| compound | system | method | remark | solute segregation energy with respect to the most stable solute site in bulk Mo (negative for attraction) [eV] |
|---|---|---|---|---|
| C_i at the bcc Mo Σ33 (-2 -13 5)/(-3 -3 2) asymmetric boundary (33.6°) | ML-potential energy ranking 16 of 76 (1 = lowest energy), solute loading 0.72 atoms per nm² | r2SCAN meta-GGA | not checked against measurements | -1.75 |